ωB97M-V//ωB97X-D3(BJ) predicts that the gas-phase ion-pair formation e⁻ + Mo(NtBu)Cl → MoCl⁻ + NtBu⁺ (rearranged) + e⁻ (remark: not checked against measurements; a ground state's spin is unsure) has a thermochemical onset at 0 K of 9.37 eV.